Calculations on SiH3Cl* dissociation to SiH2Cl* and H* on the Ni/Si-terminated NiSi(111) surface at a preadsorbed Ni coverage of 7.8 nm⁻² (1.16 nm² cell) with RPBE//rev-vdW-DF2 (remark: the saddle is mainly another motion than the bond's breaking; it binds differently on the clean surface; the clean surface's value is doubtful) yield a TS energy shift, covered minus clean surface, gas-referenced of -0.98 eV.